DFT results

crystal & case & functional & remark & work function of the bare surface [eV] \\
\hline
clean Ta-terminated θ-TaN(0001) & ordered monolayer of the carboxylic acid C5H10O2 (R-COOH → RCOO* + ½ H2, R = butyl), grafting density 3.84 molecules/nm², 2 per simulation cell & r2SCAN+rVV10 on rev-vdW-DF2 geometries & not checked against measurements & 5.24 \\
Ni(111) (clean surface) & ordered monolayer of the alcohol C10H5F17O (R-OH → RO* + ½ H2, R = 1H,1H,2H,2H-perfluorodecyl), grafting density 3.21 molecules/nm², 1 per simulation cell & optB88-vdW on rev-vdW-DF2 geometries & not checked against measurements; noisy by about 0.05 eV & 5.38 \\
bare Cu(100) & ordered monolayer of the thiol C6H5F9S (R-SH → RS* + ½ H2, R = 1H,1H,2H,2H-perfluorohexyl), 3.16 molecules per nm², 1 per cell & r2SCAN+rVV10 on rev-vdW-DF2 geometries & not checked against measurements & 4.66 \\
bare Ta(110) & ordered monolayer of the carboxylic acid C12H24O2 (R-COOH → RCOO* + ½ H2, R = undecyl), 5.21 molecules per nm², 2 per cell & r2SCAN+rVV10 on rev-vdW-DF2 geometries & not checked against measurements & 5.00 \\